DFT results

Within r²SCAN, tetragonal GaNiZr4 [I422, tetragonal] is found to have a density of states within about 0.4 eV of the Fermi energy of 1.068 states/eV per atom.
The point defect Ag_Rh in orthorhombic RhTaSi [Pnma, orthorhombic] (25% Ag substitution) was studied in r²SCAN, where its density of states within about 0.4 eV of the Fermi energy equals 0.425 states/eV per atom.
The point defect V_Ga[0] in monoclinic GaTiF5 [C2/c, monoclinic] (28-atom supercell) was studied in DD-PBE0 (remark: doubtful), where its calculated widest DOS gap near the Fermi level E_F equals 3.420 eV.
Within PBEsol, trigonal Sr3P2 (strontium phosphide) [P-3m1, trigonal] is found to have a calculated widest DOS gap near the Fermi level E_F of 0.547 eV and a calculated E_gap (HOMO-LUMO) of 0.547 eV.
The (1 0 0) surface of orthorhombic ZnMgTe2 [Pna21, orthorhombic] (11.4 Å thick layer) was studied in r²SCAN+D3(BJ)+SOC, where its calculated direct band gap equals 2.452 eV.
Within HSE12, a (010) film of Ru2Si (slab thickness of about 8 Å) is found to have a calculated electronic band gap of 0.0 eV.
PbSn4Se5 [C2/m] was studied in SG4 (remark: doubtful: it includes the strain energy of another functional's geometry), where its formation enthalpy equals -0.5 eV atom⁻¹.
Within r²SCAN+rVV10, the point defect Pt_Co in orthorhombic ZnCo2Y2 [Immm, orthorhombic] (site fraction 1/12) is found to have a density of states within about 0.4 eV of the Fermi energy of 0.711 states/eV per atom, a spin polarisation of the electronic states near the Fermi level of -22.11 %, a total spin magnetic moment of the cell of 6.238 Bohr magnetons and a maximum spin magnetic moment on a single atom of 1.341 Bohr magnetons.
Within HSE06, the (10-10) surface of D019 Ir3W (14.3 Å thick layer) (remark: doubtful: it includes the strain energy of another functional's geometry) is found to have a surface energy of 3.4 J/m2.
A neutral N vacancy in Ca2La4As3N2 [I4/mmm] (33-atom cell) was studied in r²SCAN, where its mean radial displacement of the defect's first coordination shell (positive outward) equals 0.064 Å and its maximum atomic displacement in the host lattice equals 0.223 Å.
The (10-10) surface of hexagonal Pd6Ge2Sb [P-62m, hexagonal] (18.5 Å thick layer) was studied in HSE06, where its density of states within about 0.2 eV of the Fermi energy equals 0.161 states/eV per atom.
Within sX-LDA, trigonal InSiTe3 [P-31m, trigonal] is found to have a calculated electronic band gap of 0.7 eV.
PdTl2Br2Cl4 [I4/mmm] was studied in HSE06, where its calculated widest DOS gap near the Fermi level E_F equals 1.338 eV and its calculated E_gap (HOMO-LUMO) equals 1.338 eV.
Within Stillinger-Weber (force field), orthorhombic HgCdTe2 [Pnma, orthorhombic] is found to have a volume of 42 Å^3/atom.
The point defect Se_Pd[0] in monoclinic PdBa4SeI2 [P2/m, monoclinic] (32-atom supercell) was studied in HSE06, where its density of states within about 0.4 eV of the Fermi energy equals 0.580 states/eV per atom.
The (1 1 0) surface of tetragonal AgPdY2 [P4/mmm, tetragonal] (9.9 Å thick layer) was studied in PET-MAD-S 1.6 (machine-learned potential), where its surface energy equals 1.1 J/m2.
Cs substituting for K in K2RuF2Cl4 [C2/m] (1 in 8) was studied in HLE16, where its total spin magnetic moment of the cell equals 8.001 Bohr magnetons and its maximum spin magnetic moment on a single atom equals 1.735 Bohr magnetons.
The (1 0 1) surface of tetragonal AlPd2 [I4/mmm, tetragonal] (14.1 Å thick layer) was studied in HISS (remark: doubtful), where its density of states within about 0.2 eV of the Fermi energy equals 0.307 states/eV per atom.
Within r²SCAN, the (1 0 0) surface of tetragonal Pt2TiMgSr [I-4m2, tetragonal] (4.3 Å thick layer) is found to have a density of states within about 0.2 eV of the Fermi energy of 0.999 states/eV per atom.
Within HSE06, trigonal TiTa2SiC4 [P3m1, trigonal] is found to have a calculated electronic band gap of 0.0 eV.
Within HSE06, the (100) surface of CuBiS2 [Fdd2] (3.8 Å film) is found to have a calculated electronic band gap of 2.2 eV. When bulk CuBiS2 (Pnma) is measured, the band gap is 1.65 eV (approximate value).
The (1 1 0) surface of tetragonal Mn2NbHf [P4/mmm, tetragonal] (4.3 Å thick layer) was studied in PBEsol+SOC, where its magnetic moment equals 0.7 μ_B/atom.
The (0001) surface of rhombohedral CaIrO3 (calcium iridate) [R-3, rhombohedral] (19.4 Å thick layer) was studied in PBEsol, where its E_vac − E_F equals 4.7 eV.
The (1 0 0) surface of tetragonal Cu2NiSi [I-4m2, tetragonal] (9.0 Å thick layer) was studied in r²SCAN, where its ⟨d_NN⟩ equals 2.387 Å, its geometric slab thickness excluding atomic radii equals 7.225 Å and its min. internuclear distance equals 2.277 Å.